Simulation summary

With DFT (r2SCAN), we obtain for Sc₅ZrCo₄ in No. 123 a Young's modulus of 136 GPa and a universal anisotropy index of 0.01.
Calculations on Ni-Mg-Mo-Ta glass (22 at.% Mg, 7 at.% Mo and 6 at.% Ta, balance Ni) with DFT (r2SCAN) (remark: a learned potential made the glass; the density missed its lab check) yield a Young's modulus of 103.713 GPa, a mean coordination by solid-angle shells of 12.187 and a mean bond length by solid-angle shells of 2.627 Å.
Calculations on Zr-W glass (39 at.% W, balance Zr) with DFT (r2SCAN) (remark: a learned potential made the glass) yield a Young's modulus of 75.610 GPa.
With DFT (r2SCAN), we obtain for Zr-N-Si-Ni glass (16 at.% N, 15 at.% Si and 6 at.% Ni, balance Zr) (remark: a learned potential made the glass; the density missed its lab check) a Young's modulus of 109.996 GPa, a mean coordination by solid-angle shells of 11.183 and a mean bond length by solid-angle shells of 2.941 Å.
Calculations on Fe₅IrSi₂ in No. 115 with DFT (r2SCAN) yield a Young's modulus of 172 GPa.
With DFT (r2SCAN), we obtain for Ni-W-N glass (36 at.% W and 12 at.% N, balance Ni) (remark: a learned potential made the glass; the density missed its lab check) a Young's modulus of 151.266 GPa, a mean coordination by solid-angle shells of 10.916 and a mean bond length by solid-angle shells of 2.564 Å.
With DFT (r2SCAN), we obtain for Mo-B-Al glass (34 at.% B and 20 at.% Al, balance Mo) (remark: a learned potential made the glass) a Young's modulus of 197.277 GPa.
Calculations on Zr-Si-N glass (29 at.% Si and 20 at.% N, balance Zr) with DFT (r2SCAN) (remark: a learned potential made the glass) yield a Young's modulus of 127.502 GPa.
Calculations on Ni3CuO in Pm-3m with DFT (r2SCAN) yield a Young's modulus of 171 GPa and a universal anisotropy index of 0.57.
With DFT (r2SCAN), we obtain for Ni-Hf-Al glass (35 at.% Hf and 13 at.% Al, balance Ni) (remark: a learned potential made the glass; the density missed its lab check) a Young's modulus of 95.186 GPa, a mean coordination by solid-angle shells of 12.023 and a mean bond length by solid-angle shells of 2.786 Å.
With DFT (r2SCAN), we obtain for Sc₂Fe₃Ru in No. 194 a Young's modulus of 168 GPa and a universal anisotropy index of 0.12.
Calculations on Cu-Ta-Zr-B glass (16 at.% Ta, 16 at.% Zr and 15 at.% B, balance Cu) with DFT (r2SCAN) (remark: a learned potential made the glass; the density missed its lab check) yield a Young's modulus of 105.025 GPa, a mean coordination by solid-angle shells of 11.657 and a mean bond length by solid-angle shells of 2.67 Å.
Calculations on amorphous Zr68Si32 with DFT (r2SCAN) (remark: a learned potential made the glass) yield a Young's modulus of 113.272 GPa.
With DFT (r2SCAN), we obtain for Fe-B-Mo glass (29 at.% B and 11 at.% Mo, balance Fe) (remark: a learned potential made the glass; the density missed its lab check) a Young's modulus of 178.783 GPa, a mean coordination by solid-angle shells of 11.895 and a mean bond length by solid-angle shells of 2.451 Å.
With DFT (r2SCAN), we obtain for Mn₂TiSi in No. 123 a Young's modulus of 213 GPa and a universal anisotropy index of 1.0.
With DFT (r2SCAN), we obtain for Fe-B-Si-P glass (18 at.% B, 7 at.% Si and 5 at.% P, balance Fe) (remark: a learned potential made the glass) a Young's modulus of 167.442 GPa.
Calculations on Fe-B-P glass (22 at.% B and 13 at.% P, balance Fe) with DFT (r2SCAN) (remark: a learned potential made the glass) yield a Young's modulus of 159.749 GPa.
With DFT (r2SCAN), we obtain for amorphous Zr54Cu46 (remark: a learned potential made the glass; the density missed its lab check) a Young's modulus of 63.320 GPa, a mean coordination by solid-angle shells of 12.170 and a mean bond length by solid-angle shells of 2.974 Å.
With DFT (r2SCAN), we obtain for Fe-B-Zr glass (15 at.% B and 11 at.% Zr, balance Fe) (remark: a learned potential made the glass; the density missed its lab check) a Young's modulus of 141.859 GPa, a mean coordination by solid-angle shells of 12.175 and a mean bond length by solid-angle shells of 2.573 Å.
Calculations on amorphous Fe90Ta10 with DFT (r2SCAN) (remark: a learned potential made the glass) yield a Young's modulus of 119.493 GPa.
With DFT (r2SCAN), we obtain for amorphous Ni67Ir22Al6P5 (remark: a learned potential made the glass) a Young's modulus of 120.848 GPa.
With DFT (r2SCAN), we obtain for Fe-B-Ni glass (20 at.% B and 7 at.% Ni, balance Fe) (remark: a learned potential made the glass) a Young's modulus of 149.162 GPa.
Calculations on Ni-Si glass (31 at.% Si, balance Ni) with DFT (r2SCAN) (remark: a learned potential made the glass) yield a Young's modulus of 121.124 GPa.
With DFT (r2SCAN), we obtain for Ni-Mo-Cu glass (19 at.% Mo and 14 at.% Cu, balance Ni) (remark: a learned potential made the glass; the density missed its lab check) a Young's modulus of 125.335 GPa, a mean coordination by solid-angle shells of 12.275 and a mean bond length by solid-angle shells of 2.539 Å.
Calculations on Zr-Mo-Ni glass (35 at.% Mo and 14 at.% Ni, balance Zr) with DFT (r2SCAN) (remark: a learned potential made the glass) yield a Young's modulus of 74.026 GPa.
Calculations on Fe-B-Ga glass (21 at.% B and 17 at.% Ga, balance Fe) with DFT (r2SCAN) (remark: a learned potential made the glass) yield a Young's modulus of 151.527 GPa.
With DFT (r2SCAN), we obtain for Fe-B-Zr glass (20 at.% B and 15 at.% Zr, balance Fe) (remark: a learned potential made the glass; the density missed its lab check) a Young's modulus of 138.883 GPa, a mean coordination by solid-angle shells of 11.875 and a mean bond length by solid-angle shells of 2.568 Å.
With DFT (r2SCAN), we obtain for Cu-Ta-Si glass (28 at.% Ta and 5 at.% Si, balance Cu) (remark: a learned potential made the glass) a Young's modulus of 106.478 GPa.
Calculations on W-Ni-Pt glass (22 at.% Ni and 7 at.% Pt, balance W) with DFT (r2SCAN) (remark: a learned potential made the glass) yield a Young's modulus of 171.100 GPa.
With DFT (r2SCAN), we obtain for Mo-Al glass (26 at.% Al, balance Mo) (remark: a learned potential made the glass) a Young's modulus of 138.493 GPa.
With DFT (r2SCAN), we obtain for Fe-P glass (16 at.% P, balance Fe) (remark: a learned potential made the glass) a Young's modulus of 135.495 GPa.
Calculations on TiV6W5 in Immm with DFT (r2SCAN) yield a Young's modulus of 169 GPa and a universal anisotropy index of 0.65.